[r2SCAN] CdAl4P4Te [#160], +1% [11-20] uniaxial strain: E(ε) − E(0) = 0.775 meV per atom, longitudinal stress in uniaxial tension (+) or compression (−) = 1.086 GPa
[r2SCAN] Hf2TiN (hafnium titanium nitride) [#194]: density ρ = 10.75 g/cm^3, mean nearest-neighbour (NN) spacing = 2.448 Å, lattice parameter a = 3.156 Å, c-axis lattice parameter = 15.00 Å, average Ti-site bond length (6 nearest neighbors) = 3.034 Å
[SG4] MoTa2NbC4 (molybdenum tantalum niobium carbide) [#47]: formation energy per atom = -0.5 eV per atom
[PBEsol] V-Ag-Ni compound V6AgNi [#200] (remark: without LO-TO splitting): highest phonon wavenumber at q = 0 (without LO–TO splitting) = 300 1/cm
[PBEsol] inverse Heusler Mn2NiGa [F-43m] (remark: doubtful): lowest zone-center optical phonon frequency (negative if imaginary) = 192.2 1/cm
[MACE-MPA-0 (machine-learned potential)] HfVSi [P4/nmm]: formation energy per atom = -0.7 eV per atom
[r2SCAN0] Sc2SSe2 [Immm], +3% biaxial strain in the (001) plane: calculated electronic band gap = 2.5 eV
[HSE06] ScNi2Al [P63/mmc]: volume = 14 Å^3/atom
[rVV10] Sn3S2Se4 [#156] (remark: without LO-TO splitting): highest phonon wavenumber at q = 0 (without LO–TO splitting) = 290 1/cm
[r2SCAN] LiAuCl2 (lithium gold chloride) [#122]: directional harmonic mean hole mass ⟨1/mh*⟩⁻¹ = 2.929 m_0
[MACE-MPA-0 (machine-learned potential)] Sn4GeSe5 [R-3m]: single-crystal elastic constant C44 = 36.61 GPa, ν_VRH = 0.313, vL (polycrystal) = 3.639 km/s, aggregate shear-wave velocity VS = 1.898 km/s, Debye temperature from elastic wave velocities = 211.9 K
[HSE06] La5Te [P4/mmm], on the lattice of Y5Te: calculated electronic band gap = 0.0 eV
[r2SCAN] Rh [I4/mmm]: density ρ = 12.16 g/cm^3, mean nearest-neighbour (NN) spacing = 2.655 Å, lattice parameter a = 3.254 Å, c-axis lattice parameter = 2.655 Å, average Rh-site bond length (10 nearest neighbors) = 2.656 Å [experimental value: Rh (Fm-3m): density = 12.41 g/cm³ (wrought metal)]
[PBEsol] SrAg2Te2 (strontium silver telluride) [#139]: single-crystal elastic constant C13 = 34.11 GPa, single-crystal elastic constant C33 = 95.19 GPa, single-crystal elastic constant C44 = 8.50 GPa, ν_VRH = 0.358, vL (polycrystal) = 3.179 km/s, aggregate shear-wave velocity VS = 1.497 km/s
[PBEsol] W-Ni compound WNi [#123]: single-crystal elastic constant C13 = 222.2 GPa, single-crystal elastic constant C33 = 374.6 GPa, single-crystal elastic constant C44 = 171.7 GPa, ν_VRH = 0.325, vL (polycrystal) = 5.296 km/s, aggregate shear-wave velocity VS = 2.697 km/s
[HSE06] MgAl2Si2 [P-3m1]: N(E) within ~0.2 eV of EF = 0.087 states/eV per atom
[r2SCAN] AuPbBi [P3m1], on the lattice of AuSnBi (remark: without LO-TO splitting): highest phonon wavenumber at q = 0 (without LO–TO splitting) = 123 1/cm
[PBEsol] Ti3TaAl2C2 (titanium tantalum aluminum carbide) [#156]: formation energy per atom = -0.7 eV per atom
[r2SCAN] CsKTl2Pb2 [P4mm]: G_Hill = 6.55 GPa, E_Hill = 16.92 GPa, single-crystal elastic constant C11 = 26.75 GPa, single-crystal elastic constant C12 = 10.49 GPa, single-crystal elastic constant C13 = 9.28 GPa, single-crystal elastic constant C33 = 15.67 GPa
[r2SCAN+SOC] NiTeSe [#156]: N(E) within ~0.2 eV of EF = 0.458 states/eV per atom, average electron speed at the Fermi level = 4.976 10⁵ m/s
[r2SCAN-L] Hf2MoSiC4 [#156], uniaxially strained by +2.25% along [1-100], zero transverse strain: N(E) within ~0.2 eV of EF = 0.309 states/eV per atom, E(ε) − E(0) = 5.415 meV per atom, longitudinal stress in uniaxial tension (+) or compression (−) = 5.752 GPa
[DD-r2SCANH] Tl2SeSO5 [P1], on the lattice of Cs2SeSO5: calculated smallest direct gap = 6.304 eV
[optB86b-vdW] Mg2LuNbO6 [R3] (remark: doubtful): directional harmonic mean hole mass ⟨1/mh*⟩⁻¹ = 1.893 m_0
[r2SCAN0] SnHf2SiO8 [#65], at the lattice parameters of SnGe2SiO8: calculated electronic band gap = 5.4 eV